DFT results

CuHg2AlS4 (space group I-4) | HSE | average electron effective mass 0.16 m0
ZnHgMg2Te2Se2 (space group Pmm2, no. 25) | DFT-LDA | average electron effective mass 0.10 m0
In2SbGaAlAs5 (space group Cm) | r²SCAN | average electron effective mass 0.52 m0
CdBe4S5 (space group I-4m2, no. 119) | r²SCAN (remark: doubtful) | average electron effective mass 0.44 m0
KRbLaSbSe4 (space group P2/m) | MS-B86bl (remark: doubtful) | average electron effective mass 0.31 m0
sodium aluminum hydride (space group Cmcm, no. 63) | r²SCAN | average electron effective mass 0.84 m0
Pt2Te2ClF3 (space group P1, no. 1) | GAM (remark: doubtful) | average electron effective mass 0.63 m0
SnNa2MgSSe3 (space group Cm, no. 8) | BEEF-vdW | average electron effective mass 0.28 m0
Cd2BeSe3 (space group P3m1, no. 156) | DFT-LDA | average electron effective mass 0.09 m0
Zn3Cd2Te5 (space group I-4m2, no. 119) | GGA-PBEsol | average electron effective mass 0.07 m0
Mg3PBr3 (space group Pm) | SCAN | average electron effective mass 0.29 m0
Ba2MgSe3 (space group Immm) | GGA-PBEsol | average electron effective mass 0.39 m0